Crystal, Symmetry, Case, Theory, Result
Co3BiO8, R-3m, at 20 GPa, HSE06, largest spin moment on one atom 0.513 μB
Gd2MoO6, I-42m, at 8 GPa, HSE06, largest spin moment on one atom 6.841 μB
MgV2O5, Cmcm, +2.4% strain applied along the [001] axis, PBEsol+SOC, "largest spin moment on one atom 0.988 μB; largest orbital moment on one atom, in size 0.015 μB"
VCdBr4, C2/m, magnetic ordering: UUD, GAM, largest spin moment on one atom 2.737 μB; energy relative to the parallel start 8.516 meV per V atom